DFT results

crystal, symmetry, case, functional, strain energy [meV/atom], average of the two in-plane principal stresses (tension taken as positive) [GPa]
NbZrHfN3, #44, +1.6% biaxial strain in the (001) plane, PET-OMAD-S (machine-learned potential), 8.626, 7.460